a-SiO$_{2}$ surface at a coverage of 4.1 OH/nm², band of the antisymmetric deformation of CH3 bonded to C (mixed with the scissor of CH2 bonded to C and N; 3 modes per cell) at the reacting site after the step (O)2Hf(NEtMe)2* + H2O → (O)2Hf(NEtMe)(OH)* + HNEtMe (earlier: Hf(NEtMe)4 binds at O-H and loses NEtMe as HNEtMe, then the grafted group loses NEtMe as HNEtMe to another O-H), simulation cell of 1.5 nm²
functional: rev-vdW-DF2
remark: not checked against measurements; one small patch, and a learned potential made the glass; the product may have lower forms
IR intensity per cell from the dynamic dipole normal to the surface: 4.0 km/mol